Computed values

Task: estimate the HSE06 result for the H interstitial near the interfaces of a HfO2/SiO2/Si(110) gate stack (2.7 Å into the amorphous SiO2 from interface 3, the second interface of SiO2 with HfO2, bonded to 1 O at charge +1, bonded to 2 Hf at charge -1) (remark: one site in one model; one charge is only metastable; its depth differs with its charge; this method missed its lab check; includes rebonding).
Answer: configuration-coordinate difference ΔQ between the 0 and -1 charge states 16.1 amu^½ Å

Q: What does r2SCAN-D4//PBE0-D3(BJ) give for the gas-phase reaction Ti(NMe2)3(NEt2) → Ti(NHEt)(NMe2)3 + C2H4 (remark: not checked against measurements)?
A: The one-step enthalpy of the transition state relative to the reactants at 298 K is 254.3 kJ mol⁻¹.

Q: What does r2SCAN with HSE06 band edges give for Mo_{i} in GaAs (remark: a lower state may be missing)?
A: The upper limit of the stable charge-state range is 2 e and the lowest stable charge state q is 0.00 e.

Task: estimate the a mean-field microkinetic model on r2SCAN+rVV10//rev-vdW-DF2 (worse than guessing on published processes) result for thermal TiAl ALD on the Al-terminated (110) face of γ-TiAl with Ti(CH3)Cl3 as the first reactant, AlCl3 as the second and H2 as the third (doses: 10 Pa for 2 s then 100 Pa for 10 s then 100 Pa for 10 s, with 5 s purges) (remark: this model missed its lab check; growth from the precursor alone may be false; the model has no sink for the precursor's carbon, so any that stays limits growth; saturation is unsure, as dense layers rebuild the surface; the slab's lower magnetic state isn't used; no growth of TiAl, with solid TiC favoured; that may be false, as this functional puts deposition too far uphill; not yet steady).
Answer: net Al deposition per ALD cycle at 100 °C 0.00 atoms/nm² and net Ti deposition per ALD cycle at 100 °C 0.00 atoms/nm²